Relaxed structures from a DFT study of TiCp2 adsorbed on Si/Ti-terminated Ti5Si3(0001)

They can include metastable forms and reference structures, such as a clean host or a free molecule. Learned potentials proposed many of the starting structures, and made any amorphous part.

A slab (C10H10Si36Ti55, net moment 1.5 μB), relaxed in rev-vdW-DF2 with the first 48 atoms held:
111
Lattice="12.894 0 0 -6.447 11.1665 0 0 0 25" pbc="T T F"
Si 6.447 0.807 6
Si 2.525 1.458 6
Si 10.369 1.458 6
Ti 0 1.858 6
Ti 4.838 2.793 6
Ti 8.056 2.793 6
Si 0 4.529 6
Si 3.922 5.18 6
Si 8.972 5.18 6
Ti 6.447 5.58 6
Ti -1.609 6.515 6
Ti 1.609 6.515 6
Si 6.447 8.251 6
Si -2.525 8.902 6
Si 2.525 8.902 6
Ti 0 9.303 6
Ti -4.838 10.237 6
Ti 4.838 10.237 6
Ti 4.298 0 7.276
Ti 8.596 0 7.276
Ti -2.149 3.722 7.276
Ti 2.149 3.722 7.276
Ti -4.298 7.444 7.276
Ti 4.298 7.444 7.276
Ti 1.609 0.929 8.552
Ti 11.285 0.929 8.552
Ti 6.447 1.864 8.552
Si 3.922 2.264 8.552
Si 8.972 2.264 8.552
Si 0 2.915 8.552
Ti 4.838 4.651 8.552
Ti 8.056 4.651 8.552
Ti 0 5.586 8.552
Si -2.525 5.987 8.552
Si 2.525 5.987 8.552
Si 6.447 6.637 8.552
Ti -1.609 8.373 8.552
Ti 1.609 8.373 8.552
Ti 6.447 9.308 8.552
Si -3.922 9.709 8.552
Si 3.922 9.709 8.552
Si 0 10.36 8.552
Ti 4.298 0 9.829
Ti 8.596 0 9.829
Ti -2.149 3.722 9.829
Ti 2.149 3.722 9.829
Ti -4.298 7.444 9.829
Ti 4.298 7.444 9.829
Ti 4.869 2.817 11.044
Ti 8.019 2.797 11.039
Ti 6.446 5.547 11.038
Si 6.437 0.765 11.132
Si 2.561 1.489 11.113
Si 10.326 1.489 11.123
Ti -0.002 1.831 11.087
Si 0.002 4.5 11.088
Si 9.004 5.191 11.133
Ti -1.579 6.53 11.069
Ti 1.58 6.525 11.084
Si 6.445 8.213 11.12
Si -2.548 8.913 11.064
Si 2.541 8.902 11.082
Ti -0.002 9.27 11.076
Ti -4.862 10.258 11.091
Ti 4.855 10.257 11.108
Si 3.895 5.21 11.159
Ti 2.148 11.106 12.434
Ti -2.116 3.74 12.536
Ti 2.131 3.765 12.545
Ti -4.253 7.475 12.531
Ti -2.187 11.124 12.519
Ti 4.263 7.518 12.553
Ti -1.603 8.351 13.426
Ti 1.598 0.925 13.477
Ti 11.339 0.954 13.481
Si 9.03 2.196 13.538
Ti 4.982 4.559 13.547
Ti 7.992 4.589 13.547
Ti 0.012 5.617 13.454
Si 6.446 6.666 13.538
Ti 6.45 9.338 13.475
Ti 6.452 1.904 13.558
Si 3.894 2.243 13.556
Ti 1.652 8.441 13.562
Si -0.032 10.391 13.612
Si 0.021 2.91 13.703
Si -2.502 5.997 13.659
Si 2.541 6.013 13.666
Si -3.958 9.725 13.732
Si 3.964 9.804 13.753
C 6.583 3.565 15.216
Ti 8.308 0.043 15.261
H 5.601 4.019 15.553
H 1.781 7.899 15.568
C 7.779 4.304 15.717
C 6.795 2.131 15.777
H 7.833 5.4 15.775
C 1.796 8.933 16.001
H 5.914 1.669 16.241
C 8.632 3.449 16.409
H -0.391 9.313 16.381
C 8.07 2.158 16.514
H 3.982 9.186 16.46
C 2.956 9.5 16.63
C 0.646 9.567 16.581
H 9.583 3.751 16.852
H 8.272 1.605 17.422
C 2.529 10.514 17.498
C 1.098 10.553 17.468
H 6.909 0.063 18.035
H 3.179 11.156 18.089

A slab (C10H10Si36Ti55, net moment 1.3 μB), relaxed in rev-vdW-DF2 with the first 48 atoms held:
111
Lattice="12.894 0 0 -6.447 11.1665 0 0 0 25" pbc="T T F"
Si 6.447 0.807 6
Si 2.525 1.458 6
Si 10.369 1.458 6
Ti 0 1.858 6
Ti 4.838 2.793 6
Ti 8.056 2.793 6
Si 0 4.529 6
Si 3.922 5.18 6
Si 8.972 5.18 6
Ti 6.447 5.58 6
Ti -1.609 6.515 6
Ti 1.609 6.515 6
Si 6.447 8.251 6
Si -2.525 8.902 6
Si 2.525 8.902 6
Ti 0 9.303 6
Ti -4.838 10.237 6
Ti 4.838 10.237 6
Ti 4.298 0 7.276
Ti 8.596 0 7.276
Ti -2.149 3.722 7.276
Ti 2.149 3.722 7.276
Ti -4.298 7.444 7.276
Ti 4.298 7.444 7.276
Ti 1.609 0.929 8.552
Ti 11.285 0.929 8.552
Ti 6.447 1.864 8.552
Si 3.922 2.264 8.552
Si 8.972 2.264 8.552
Si 0 2.915 8.552
Ti 4.838 4.651 8.552
Ti 8.056 4.651 8.552
Ti 0 5.586 8.552
Si -2.525 5.987 8.552
Si 2.525 5.987 8.552
Si 6.447 6.637 8.552
Ti -1.609 8.373 8.552
Ti 1.609 8.373 8.552
Ti 6.447 9.308 8.552
Si -3.922 9.709 8.552
Si 3.922 9.709 8.552
Si 0 10.36 8.552
Ti 4.298 0 9.829
Ti 8.596 0 9.829
Ti -2.149 3.722 9.829
Ti 2.149 3.722 9.829
Ti -4.298 7.444 9.829
Ti 4.298 7.444 9.829
Ti 4.871 2.819 11.035
Ti 6.45 5.533 11.037
Si 6.438 0.772 11.118
Si 2.572 1.487 11.12
Si 10.36 1.472 11.083
Ti 0.021 1.839 11.082
Ti 8.048 2.792 11.133
Si 0.005 4.503 11.081
Si 3.896 5.205 11.13
Si 9.011 5.195 11.137
Ti -1.575 6.531 11.062
Ti 1.584 6.53 11.088
Si 6.449 8.198 11.12
Si -2.546 8.914 11.066
Si 2.548 8.91 11.101
Ti 0.003 9.27 11.078
Ti 4.865 10.238 11.078
Ti -4.866 10.258 11.094
Ti 2.142 11.163 12.424
Ti -2.109 3.709 12.528
Ti 2.137 3.773 12.544
Ti -4.251 7.473 12.531
Ti 4.266 7.475 12.544
Ti -2.173 11.118 12.521
Ti 11.401 0.902 13.415
Ti 0.01 5.61 13.447
Ti -1.58 8.34 13.423
Ti 1.611 0.924 13.484
Ti 6.427 1.904 13.546
Si 3.893 2.24 13.545
Ti 4.966 4.57 13.501
Ti 7.995 4.632 13.536
Si 6.452 6.677 13.533
Ti 6.456 9.338 13.462
Si -2.498 5.985 13.633
Ti 1.645 8.435 13.563
Si -0.021 10.38 13.628
Si 9.133 2.182 13.743
Si 0.029 2.899 13.709
Si 2.528 6.014 13.694
Si -3.95 9.722 13.729
Si 3.961 9.778 13.678
Ti 1.965 11.152 15.128
C 6.524 3.619 15.213
C 6.973 2.179 15.634
H 5.506 3.89 15.582
H 1.654 7.969 15.674
C 8.466 2.338 15.781
C 7.595 4.503 15.754
C 8.759 3.781 15.907
H 7.464 5.552 16.013
C 1.811 8.994 16.088
H 9.733 4.172 16.199
H 4.039 9.052 16.339
H 6.41 1.778 16.486
H 9.002 1.752 16.543
C 3.069 9.485 16.563
H -0.289 9.646 16.573
C 0.781 9.798 16.681
C 2.826 10.617 17.359
C 1.411 10.807 17.438
H 10.034 0.068 17.833
H 7.354 0.425 17.998

A slab (C10H10Si36Ti55, net moment 1.4 μB), relaxed in rev-vdW-DF2 with the first 48 atoms held:
111
Lattice="12.894 0 0 -6.447 11.1665 0 0 0 25" pbc="T T F"
Si 6.447 0.807 6
Si 2.525 1.458 6
Si 10.369 1.458 6
Ti 0 1.858 6
Ti 4.838 2.793 6
Ti 8.056 2.793 6
Si 0 4.529 6
Si 3.922 5.18 6
Si 8.972 5.18 6
Ti 6.447 5.58 6
Ti -1.609 6.515 6
Ti 1.609 6.515 6
Si 6.447 8.251 6
Si -2.525 8.902 6
Si 2.525 8.902 6
Ti 0 9.303 6
Ti -4.838 10.237 6
Ti 4.838 10.237 6
Ti 4.298 0 7.276
Ti 8.596 0 7.276
Ti -2.149 3.722 7.276
Ti 2.149 3.722 7.276
Ti -4.298 7.444 7.276
Ti 4.298 7.444 7.276
Ti 1.609 0.929 8.552
Ti 11.285 0.929 8.552
Ti 6.447 1.864 8.552
Si 3.922 2.264 8.552
Si 8.972 2.264 8.552
Si 0 2.915 8.552
Ti 4.838 4.651 8.552
Ti 8.056 4.651 8.552
Ti 0 5.586 8.552
Si -2.525 5.987 8.552
Si 2.525 5.987 8.552
Si 6.447 6.637 8.552
Ti -1.609 8.373 8.552
Ti 1.609 8.373 8.552
Ti 6.447 9.308 8.552
Si -3.922 9.709 8.552
Si 3.922 9.709 8.552
Si 0 10.36 8.552
Ti 4.298 0 9.829
Ti 8.596 0 9.829
Ti -2.149 3.722 9.829
Ti 2.149 3.722 9.829
Ti -4.298 7.444 9.829
Ti 4.298 7.444 9.829
Ti 1.584 6.528 11.031
Ti -1.544 6.553 11.035
Ti -0.002 9.274 11.031
Si 6.444 0.756 11.132
Si 2.535 1.464 11.074
Si 10.332 1.471 11.086
Ti -0.012 1.825 11.096
Ti 4.85 2.801 11.081
Ti 8.024 2.814 11.073
Si 0.008 4.498 11.133
Si 3.876 5.203 11.131
Ti 6.448 5.541 11.073
Si 6.44 8.212 11.086
Si -2.549 8.925 11.134
Si 2.545 8.914 11.08
Ti -4.874 10.244 11.095
Ti 4.86 10.251 11.087
Si 9.024 5.21 11.159
Ti 4.227 0.016 12.539
Ti -2.096 3.658 12.531
Ti 2.126 3.654 12.538
Ti -4.328 7.52 12.531
Ti 4.294 7.495 12.532
Ti 2.191 11.138 12.532
Si -2.514 5.993 13.365
Ti 1.456 8.285 13.417
Ti 1.642 0.947 13.483
Ti 11.273 0.908 13.462
Ti 6.453 1.929 13.464
Ti 4.895 4.625 13.464
Si 2.576 5.946 13.502
Ti 6.424 9.308 13.462
Si -0.009 10.424 13.502
Si 8.953 2.263 13.626
Ti 8.113 4.683 13.607
Ti -0.006 5.629 13.631
Si 6.436 6.621 13.625
Ti -1.576 8.348 13.631
Si 3.962 2.288 13.713
Si 0.002 2.851 13.735
Si -3.976 9.742 13.733
Si 3.93 9.713 13.732
C 0.062 7.48 15.052
H 1.023 8.034 15.371
H 7.584 4.377 15.521
H 0.829 5.375 15.624
H -1.374 9.196 15.629
C 0.011 6.119 15.774
C -1.141 8.115 15.777
Ti -2.348 6.092 15.851
C 8.451 4.883 16.032
H 7.598 6.917 16.432
H 9.784 3.134 16.465
C 9.45 4.134 16.737
C 8.296 6.132 16.719
C -0.49 6.341 17.103
C -1.197 7.569 17.104
C 9.915 4.916 17.811
C 9.198 6.159 17.8
H -0.307 5.694 17.956
H -1.663 8.05 17.959
H -2.239 4.612 18.546
H -3.595 6.961 18.525

A slab (C10H10Si36Ti55, net moment 2.1 μB), relaxed in rev-vdW-DF2 with the first 48 atoms held:
111
Lattice="12.894 0 0 -6.447 11.1665 0 0 0 25" pbc="T T F"
Si 6.447 0.807 6
Si 2.525 1.458 6
Si 10.369 1.458 6
Ti 0 1.858 6
Ti 4.838 2.793 6
Ti 8.056 2.793 6
Si 0 4.529 6
Si 3.922 5.18 6
Si 8.972 5.18 6
Ti 6.447 5.58 6
Ti -1.609 6.515 6
Ti 1.609 6.515 6
Si 6.447 8.251 6
Si -2.525 8.902 6
Si 2.525 8.902 6
Ti 0 9.303 6
Ti -4.838 10.237 6
Ti 4.838 10.237 6
Ti 4.298 0 7.276
Ti 8.596 0 7.276
Ti -2.149 3.722 7.276
Ti 2.149 3.722 7.276
Ti -4.298 7.444 7.276
Ti 4.298 7.444 7.276
Ti 1.609 0.929 8.552
Ti 11.285 0.929 8.552
Ti 6.447 1.864 8.552
Si 3.922 2.264 8.552
Si 8.972 2.264 8.552
Si 0 2.915 8.552
Ti 4.838 4.651 8.552
Ti 8.056 4.651 8.552
Ti 0 5.586 8.552
Si -2.525 5.987 8.552
Si 2.525 5.987 8.552
Si 6.447 6.637 8.552
Ti -1.609 8.373 8.552
Ti 1.609 8.373 8.552
Ti 6.447 9.308 8.552
Si -3.922 9.709 8.552
Si 3.922 9.709 8.552
Si 0 10.36 8.552
Ti 4.298 0 9.829
Ti 8.596 0 9.829
Ti -2.149 3.722 9.829
Ti 2.149 3.722 9.829
Ti -4.298 7.444 9.829
Ti 4.298 7.444 9.829
Ti 1.567 6.563 11.024
Si 6.441 0.781 11.086
Si 2.54 1.459 11.071
Si 10.33 1.452 11.104
Ti -0.009 1.829 11.111
Ti 4.845 2.815 11.091
Ti 8.025 2.824 11.069
Si 3.86 5.214 11.145
Si 9.013 5.214 11.134
Ti 6.442 5.549 11.078
Ti -1.579 6.537 11.074
Si 6.449 8.219 11.082
Si -2.552 8.918 11.098
Si 2.559 8.934 11.077
Ti 0 9.282 11.057
Ti -4.863 10.243 11.073
Ti 4.874 10.251 11.081
Si 0.014 4.511 11.187
Ti 10.768 3.649 12.414
Ti 4.279 0.009 12.542
Ti 2.145 3.626 12.539
Ti -4.314 7.473 12.544
Ti 4.312 7.501 12.528
Ti 2.13 11.165 12.532
Ti 1.586 0.907 13.439
Ti 6.422 1.869 13.443
Si 2.596 5.912 13.409
Ti 1.587 8.343 13.427
Ti 4.895 4.618 13.462
Ti 7.987 4.64 13.481
Si -2.61 5.876 13.513
Ti -1.584 8.292 13.469
Ti 6.441 9.328 13.451
Ti 11.23 0.983 13.583
Si 8.909 2.305 13.609
Si -0.022 10.316 13.632
Si 3.952 2.268 13.731
Si 0.009 2.909 13.742
Si 6.435 6.63 13.683
Si -3.936 9.72 13.691
Si 3.926 9.74 13.677
Ti 0 5.667 13.953
Ti 10.757 3.573 15.133
C 0.699 7.309 15.446
C -0.737 7.13 15.491
H 1.16 8.322 15.511
H -1.442 7.98 15.624
H 10.964 0.414 15.676
C -0.982 5.792 16.029
C 1.305 6.116 15.98
C 10.788 1.433 16.093
H 8.547 1.527 16.134
H 2.373 5.957 16.104
C 0.299 5.221 16.347
C 9.497 1.951 16.442
H -1.952 5.52 16.466
H -0.061 2.014 16.8
C -1.13 2.203 16.808
H 0.482 4.24 16.768
C 9.681 3.081 17.26
C -1.813 3.216 17.507
H 8.893 3.716 17.66
H -1.36 3.98 18.134

A slab (C10H10Si36Ti55, net moment 2.2 μB), relaxed in rev-vdW-DF2 with the first 48 atoms held:
111
Lattice="12.894 0 0 -6.447 11.1665 0 0 0 25" pbc="T T F"
Si 6.447 0.807 6
Si 2.525 1.458 6
Si 10.369 1.458 6
Ti 0 1.858 6
Ti 4.838 2.793 6
Ti 8.056 2.793 6
Si 0 4.529 6
Si 3.922 5.18 6
Si 8.972 5.18 6
Ti 6.447 5.58 6
Ti -1.609 6.515 6
Ti 1.609 6.515 6
Si 6.447 8.251 6
Si -2.525 8.902 6
Si 2.525 8.902 6
Ti 0 9.303 6
Ti -4.838 10.237 6
Ti 4.838 10.237 6
Ti 4.298 0 7.276
Ti 8.596 0 7.276
Ti -2.149 3.722 7.276
Ti 2.149 3.722 7.276
Ti -4.298 7.444 7.276
Ti 4.298 7.444 7.276
Ti 1.609 0.929 8.552
Ti 11.285 0.929 8.552
Ti 6.447 1.864 8.552
Si 3.922 2.264 8.552
Si 8.972 2.264 8.552
Si 0 2.915 8.552
Ti 4.838 4.651 8.552
Ti 8.056 4.651 8.552
Ti 0 5.586 8.552
Si -2.525 5.987 8.552
Si 2.525 5.987 8.552
Si 6.447 6.637 8.552
Ti -1.609 8.373 8.552
Ti 1.609 8.373 8.552
Ti 6.447 9.308 8.552
Si -3.922 9.709 8.552
Si 3.922 9.709 8.552
Si 0 10.36 8.552
Ti 4.298 0 9.829
Ti 8.596 0 9.829
Ti -2.149 3.722 9.829
Ti 2.149 3.722 9.829
Ti -4.298 7.444 9.829
Ti 4.298 7.444 9.829
Ti 4.867 2.798 11.034
Ti 6.433 5.535 11.027
Ti 1.551 6.541 11.009
Ti -0.005 9.28 11.04
Si 2.563 1.456 11.104
Si 10.344 1.469 11.11
Ti 0.005 1.814 11.091
Ti 8.029 2.805 11.065
Si -0.011 4.498 11.112
Si 3.86 5.194 11.124
Ti -1.576 6.529 11.057
Si 6.462 8.195 11.122
Si -2.534 8.904 11.121
Si 2.525 8.922 11.057
Ti -4.853 10.234 11.091
Ti 4.865 10.238 11.134
Si 6.457 0.758 11.195
Si 9.004 5.201 11.182
Ti 4.253 7.51 12.382
Ti 2.067 3.649 12.492
Ti -2.1 3.697 12.544
Ti -4.263 7.488 12.545
Ti -2.173 11.105 12.545
Ti 2.244 11.108 12.551
Si 2.564 5.906 13.396
Ti 1.588 0.891 13.474
Ti 11.271 0.908 13.507
Si 3.878 2.231 13.548
Ti 4.857 4.628 13.498
Si 6.404 6.71 13.49
Ti -1.41 8.288 13.533
Ti 1.613 8.312 13.516
Ti 6.476 9.319 13.5
Ti 6.419 2.054 13.569
Si 8.963 2.268 13.607
Ti 7.937 4.648 13.629
Ti 0.019 5.636 13.616
Si -2.532 5.967 13.586
Si 0.035 10.438 13.552
Si -0.013 2.849 13.74
Si -3.918 9.704 13.754
Si 3.973 9.659 13.85
Ti 4.003 7.113 15.041
C 0.287 7.425 15.232
C 6.242 4 15.267
H 6.201 2.93 15.623
H -0.594 8.053 15.565
C 5.027 4.835 15.723
C 1.643 7.99 15.711
C 7.401 4.783 15.784
C 0.293 6.046 15.803
H 8.4 4.34 15.935
H -0.614 5.43 15.9
H 1.659 9.041 16.027
H 4.148 4.275 16.066
C 6.948 5.9 16.515
C 5.548 5.95 16.522
C 1.447 5.828 16.564
C 2.274 6.977 16.57
H 7.605 6.624 16.998
H 1.661 4.899 17.095
H 4.988 6.491 17.292
H 2.893 7.231 17.438
